| Compound | Case | Method | Remark | Core-level Ni 2p3/2 binding-energy shift (relative to the substrate's own line) [eV] |
|---|---|---|---|---|
| bare NiSi(010), in the setting Pnma, whose b is the shortest axis | surface Ni atom (bonded to 4 Si, and to C and Zn of the adsorbate; 0.2 Å above the adsorbate-free surface's top heavy atom) beside reacted ZnEt2 (split into C2H5Zn (on Ni and Si) and C2H5 (on Si)), coverage 0.44 per nm² | PBEsol ΔSCF on r2SCAN+rVV10 geometries | its lab check passed, but had no case like this; the thin slab distorts; the surface is metastable, as it has a lower form; other products may be lower | -0.76 |